Computed values

| formula | system | method | remark | top of the proposed energy profile, with the gas-phase reactant as the zero of energy [eV] |
|---|---|---|---|---|
| bond scission of adsorbed MoOBr₄ that gives MoOBr₃* and Br* on molybdenum (111) | - | optB88-vdW//rev-vdW-DF2 | the same calculation in rev-vdW-DF2 missed its lab check; no saddle, as the path falls straight to the products; a reactant or product has no intact minimum; further bonds break past the saddle | -7.37 |
| the reaction AlH3(N(CH3)3)* → AlH2(N(CH3)3)* + H* on Ru(0001) precovered with 13.8 Al per nm² | 1.02 nm² cell | optB88-vdW//rev-vdW-DF2 | the same calculation in rev-vdW-DF2 missed its lab check on clean surfaces' barriers; the surface itself rearranges; no saddle, as the path falls straight to the products; further bonds break past the saddle | -0.72 |